DFT results

Crystal  Space group  Functional  Calculated SOC-corrected minimum direct gap [eV]  measured
rhombohedral TlBiS$_{2}$  No. 166  r2SCAN+rVV10  0.08  band gap 0.4 eV
Pb(OH)I  Pnma  DFT (r2SCAN)  2.76  -
BaReH9  P63/mmc  DFT (r2SCAN)  4.07  -
monoclinic Cu$_{2}$ZnGeTe$_{2}$S$_{2}$  No. 5  DFT (r2SCAN)  0.32  -
orthorhombic TeO$_{3}$  No. 52  DFT (r2SCAN)  2.21  -
chalcopyrite LiGaTe2  I-42d  r2SCAN+rVV10  1.99  band gap 2.31 eV (chalcopyrite)
Na2Te  Fm-3m  r2SCAN+rVV10  2.40  -
tetragonal TaO(PO$_{4}$)  No. 85  DFT (r2SCAN)  4.77  -